Computed values

## orthorhombic Ba2NbO3N (space group Immm)
r2SCAN results
elastic stiffness C44: 40.0 GPa
elastic stiffness C55: 40.4 GPa
elastic stiffness C66: 84.6 GPa

## triclinic Am3SbO7 (space group P-1)
r2SCAN results
first-neighbor distance r(Sb–O): 1.96 angstrom
first-neighbor distance r(Am–O): 2.22 angstrom

## tetragonal La2Au4Al3Sn (space group P-4m2)
r2SCAN results
volume per atom: 21.6 Å3/atom

## monoclinic Sc2Ga2Al3 (space group C2/m)
r2SCAN results
average net Bader charge per Sc atom: 1.44 e
average net Bader charge per Ga atom: -1.73 e
average net Bader charge per Al atom: 0.19 e